DFT results

With LAK on r2SCAN geometries, we obtain for an O atom (bonded to 4 In; 2.63 Å from the defect) at interstitial H (charge +1; as a hydroxyl; nearest metals In at 2.4 Å, In at 2.8 Å, In at 2.8 Å, In at 2.9 Å and Ga at 3.0 Å) in In-Ga-Zn oxide (amorphous, 4:1:1 metal atomic ratio) (remark: such values missed their lab check; a learned potential made the glass) a quadrupole coupling C_Q of ¹⁷O of -1.53 MHz.